At the PBEsol+DMFT at 600 K level, CsMoP2Se7 in C2 (double counting: following, kelvin: 600) shows a magnetic-ion contribution to the states at the poorer edge of that gap of 57 %.